Calculated properties

Task: estimate the transition-state theory on r2SCAN+rVV10 with PBEsol's prefactor result for a lone Zn adatom at a square-microfaceted A step on Pd(111) (remark: this method missed its lab check on barriers; the slab's magnetism may be an artefact).
Answer: step-down hop rate per path at 25 °C 220000 s⁻¹, step-down hop rate per path at 100 °C 5.8e+06 s⁻¹, step-down hop rate per path at 250 °C 2.3e+08 s⁻¹ and step-down hop rate per path at 400 °C 1.8e+09 s⁻¹

Q: What does DFT-PBEsol give for a free-standing (110) slab, 0.49 nm thick, of Ni (Fm-3m) (4-layer slab) (remark: this method missed its lab check on elements' work functions)?
A: The Φ is 4.56 eV.

Task: estimate the HSE06 (partly with r2SCAN force constants) + T-matrix and Boltzmann transport result for S on O's site in alpha-Ga2O3 (R-3c) (neutral, 1e20 defects/cm³, averaged over directions) (remark: the same calculation in r2SCAN missed its lab check).
Answer: κ_L (300 K, defect mass perturbation only) 14.6 W/m·K and κ_L (300 K, defect IFC perturbation only) 13.2 W/m·K

Task: estimate the r2SCAN+rVV10 result for an O monomer on Ir(110) (remark: this method missed its lab check on barriers; the program warned about an electronic state; the slab's magnetism may be an artefact).
Answer: adatom migration barrier for hopping in the most favourable direction 0.843 eV and hopping diffusion barrier along the second easiest direction 1.177 eV

Task: estimate the DFT-r2SCAN result for Os migration by the vacancy mechanism in Mo2C (Pbcn) (on Mo's site, paired with a vacancy of Mo, axes a < c < b, rich limits set by the pure elements or spontaneous vacancies, ignoring other compounds) (remark: this method missed its lab check; diffusion in real samples may be far faster).
Answer: E_a for diffusion, equilibrium c_v, Mo-rich 4.97 eV and E_a for diffusion, equilibrium c_v, C-rich 4.72 eV

Q: What does r2SCAN with semicore states give for an O atom (bonded to 3 In and 1 Zn at 1.97 to 2.63 Å) in amorphous oxide of In and Zn in the atomic ratio 1:2 (melt-quench model no. 3, without defects) (remark: such values missed their lab check; a learned potential made the glass)?
A: The ¹⁷O quadrupolar coupling constant C_Q is -2.23 MHz.

Q: What does transition-state theory on PBE0-D3(BJ) give for the gas-phase reaction ZnMe(OEt) → ZnHMe + MeCHO (remark: not checked against measurements)?
A: The base-10 logarithm of the high-pressure limiting rate constant (in s⁻¹) at 200 °C is -2.2, the base-10 logarithm of the high-pressure limiting rate constant (in s⁻¹) at 300 °C is 0.6 and the base-10 logarithm of the high-pressure limiting rate constant (in s⁻¹) at 400 °C is 2.6.

Q: What does DFT-r2SCAN give for WC (P-6m2) (WC structure, uniaxial tensile stress along [2-1-10] superimposed on a constant 2 GPa hydrostatic tension, stress and strain measured from the hydrostatically prestressed state)?
A: The [0001] lateral strain at a longitudinal tensile strain of 15% is -1.6 %, the [0001] lateral strain at a longitudinal tensile strain of 17.5% is -1.9 %, the [0001] lateral strain at a longitudinal tensile strain of 20% is -2.0 %, the [0001] lateral strain at a longitudinal tensile strain of 22.5% is -2.2 %, the [0001] lateral strain at a longitudinal tensile strain of 25% is -2.5 % and the [0001] lateral strain at a longitudinal tensile strain of 27.5% is -2.7 %.

Q: What does DFT-HSE06 give for a Si vacancy near the interface of Si2N2O on Si(001) (0.9 Å into the Si from interface 1, at a site bonded to 2 N + 2 Si) (remark: one site in one model; the carrier is trapped on other atoms nearby; its rebonding leaves an atom further out short of a bond)?
A: The total spin magnetic moment (q = 0) is 0.00 Bohr magnetons and the smallest N-Si spacing across the vacancy for defect charge 0 is 1.77 Å.

Task: estimate the DFT-r2SCAN result for interstitial-type F defect near the boundary of non-crystalline Al2O3 on non-crystalline InGaZnO4 (0.2 Å into the amorphous Al2O3 from interface 1, bonded to 2 Al at charge +1, bonded to 3 Al at charge -1, Fermi level at the VBM of amorphous InGaZnO4, against F2 molecules) (remark: one site in one model; includes a wider rearrangement of the stack; not checked against measurements).
Answer: defect formation energy E_f for q = 0 -1.35 eV

Task: estimate the DFT-r2SCAN result for an In atom (bonded to 5 O; 2.45 Å from the defect) at an O vacancy (charge +2; the missing O was bonded to 3 In and 1 Ga; nearest metals Ga at 2.0 Å, In at 2.3 Å, In at 2.4 Å, In at 2.9 Å and In at 3.5 Å) in amorphous In-Ga-Zn oxide (In:Ga:Zn = 10:1:1) (remark: such values missed their lab check, which had only other elements; a learned potential made the glass; includes a lasting rearrangement of the glass; the sign means little, as η is near 1).
Answer: ¹¹⁵In NQCC (C_Q) -189 MHz and EFG asymmetry parameter η 0.91

Task: estimate the HSE06-D3(BJ)//r2SCAN+rVV10 result for the etch step (*N)2(*NH)SiCl + HCl(g) + H2O(g) → (*N)(*NH)SiCl2 + *NH + H2O(g) (HCl breaking the Si-N back bond (to *N), with H2O as the proton's relay) on Cl/NH-terminated β-Si3N4(0001) (6.0 Cl/nm², 6.0 NH/nm²) (1.50 nm² supercell) (remark: not checked against measurements).
Answer: energy of co-adsorption of both molecules prior to reaction (exothermic negative) -0.59 eV and ΔE_r for the most favorable site identified (isolated reactants → isolated products) 1.02 eV

Task: estimate the DFT-HSE06 result for a boron substitutional on arsenic in ordered In0.25Al0.75As (P-43m) (ordered compound, μ_i set to the pure elements) (remark: not converged with the cell's size; not checked against measurements).
Answer: E_form at the VBM (q = -1) 4.47 eV

Q: What does RPBE give for B diffusion along the Σ7 (321)[-111] symmetric tilt grain boundary in bcc Mo (remark: the same calculation in r2SCAN missed its lab check)?
A: The segregation energy relative to the most stable site in bulk Mo (negative = favourable) is -2.60 eV.

Task: estimate the ωB97X-D3(BJ) result for the gas-phase insertion reaction of SiCl2 with VCl4 giving V(SiCl3)Cl3.
Answer: molar reaction entropy Δ_rS at T = 298 K and p = 1 bar -164.3 J/(mol K) and change in zero-point energy on reaction 5.1 kJ/mol

Task: estimate the DFT-HSE06 result for an arsenic substitutional on germanium in ordered GeSe0.25S0.75 (P-1) (ordered alloy, Wyckoff position 2i, coordination 2 S + 1 Se, d_avg = 2.47 Å, Δμ = 0 relative to the pure elements) (remark: not checked against measurements).
Answer: defect formation enthalpy with the Fermi energy at midgap 0.92 eV, preferred defect charge q with the electron chemical potential at mid-gap 1 e, E_form at the VBM (q = +1) 0.10 eV and E_form at the VBM (q = -1) 2.21 eV